- SiBiTe3, ultrathin sheet: LDA E_vac − E_CBM 4.28 eV
- Na2InGaSe4 (space group I-4), (100) surface, 16.8 Å film: HSE E_vac − E_CBM 3.80 eV
- ZrSn2S6 (space group P-31m, No. 162), ultrathin sheet, 1L: HSE06+D3 E_vac − E_CBM 5.65 eV
- yttrium orthoaluminate (YAlO3), (010) slab, thickness t ≈ 11 Å (ordered-cell indices), S substitution at the outermost O sites: HSE E_vac − E_CBM 3.96 eV
- copper(II) hexafluorozirconate (CuZrF6) (space group C2/m, No. 12), (100) surface plane, film 8.6 angstroms in thickness: PBEsol+U E_vac − E_CBM 7.15 eV
- CaY2Se4 (space group Imma, No. 74), (110) surface plane, film 5.8 angstroms in thickness: r2SCAN+rVV10 E_vac − E_CBM 3.13 eV
- Pt2SSe2Te (space group P21), sheet, 2 layers: rVV10 (remark: doubtful) E_vac − E_CBM 4.79 eV
- ordered Si0.5Ge0.5 (space group Pnnm, No. 58), (001) surface plane, slab thickness 7.9 Å, H-passivated: HSE E_vac − E_CBM 3.07 eV
- TlHCl2 (space group P21/m, No. 11), ultrathin sheet, 1L: HSE E_vac − E_CBM 3.12 eV
- BaH2TeO2F4 (space group Pmn21, No. 31), (100) surface plane, film 4.1 angstroms in thickness: PBEsol+D3(BJ) E_vac − E_CBM 1.74 eV
- Mg2Pb2Se3Te (space group P1, No. 1), (010) surface plane, film 4.2 angstroms in thickness: HISS+SOC E_vac − E_CBM 3.21 eV
- Sr2Ag2NiO2Se2 (space group I4/mmm, No. 139), (100) surface plane, film 7.9 angstroms in thickness: HISS (remark: doubtful) E_vac − E_CBM 2.79 eV
- barium nitride hydride (Ba2NH) (space group P-3m1, No. 164), (11-20) surface plane, film 9.6 angstroms in thickness: r²SCAN E_vac − E_CBM 1.00 eV
- Cd2ZnSeTe2 (space group Cmc21, No. 36), (100) surface plane, film 19.8 angstroms in thickness: r²SCAN E_vac − E_CBM 3.94 eV
- Bi2Si2O7 (space group C2/m), (110) surface, 16.7 Å film: r²SCAN E_vac − E_CBM 3.55 eV
- BeZn4S5 (space group R3m, No. 160), (11-20) surface plane, film 3.7 angstroms in thickness: HSE E_vac − E_CBM 2.74 eV